{"formula": "InGaZnO4 (amorphous, low density, 4.75 g/cm³)", "case": "Zn atom (with a share of the trapped electrons; neighbours O at 1.83 and 1.87 Å; nearest metal In at 2.59 Å; 2.25 Å from the defect) at an O vacancy (charge 0; the missing O was bonded to 2 In and 1 Zn; nearest metals In at 1.8 Å, Zn at 2.2 Å, In at 2.5 Å, Ga at 3.3 Å and In at 3.6 Å)", "xc": "HSE06 ΔSCF on r2SCAN geometries", "remark": "not checked against measurements; a learned potential made the glass; includes a lasting rearrangement of the glass", "zinc 2p core-level binding energy minus its mean value in the film without defects [eV]": -0.10}
{"formula": "(101) face of alpha-cristobalite SiO2 carrying 4.9 hydroxyls per square nanometre as single silanols", "case": "adsorbed product of the step O-SiMe2(NMe2)* + H → O-SiMe(NMe2)(CH2)* + H2 (earlier: SiMe2(NMe2)2 binds at O-H and loses NMe2 as HNMe2), adsorbed at a surface density of 0.61 × 10¹⁴ per cm²", "xc": "r2SCAN on r2SCAN+rVV10 geometries", "remark": "the product may have lower forms", "adsorption-induced vacuum level shift ΔE_vac (relative to the surface without adsorbate) [eV]": -0.62}